Computed values

1. AuOF (R3̄), F monovacancy: DD-RSH-CAM transition level above valence band (+1/0) 2.29 eV, transition level below conduction band (+1/0) 2.92 eV, transition level above valence band (0/-1) 4.24 eV, transition level below conduction band (0/-1) 0.97 eV
2. ordered Sc₀.₂₅Al₀.₇₅N (Cm), Al monovacancy, at (0.24, 0, 0.9), Wyckoff 2a: r2SCAN with HSE06 band edges transition level above valence band (-2/-3) 2.79 eV, transition level below conduction band (-2/-3) 2.24 eV
3. Ti₃VC₄ (Cmmm): r2SCAN calculated band gap 0.0 eV
4. monoclinic Ga₂O₃, complex of a Zn dopant on a Ga site and an O monovacancy: r2SCAN transition level above valence band (+1/-1) 2.22 eV